Computed values

hexagonal antiperovskite Ba3SbN, antimony vacancy (VSb) | the study of a defect in HSE06 (with r²SCAN+rVV10's lattice and size correction) | depth of the deepest Sb vacancy level from the nearest band edge (HSE06): 0.59 eV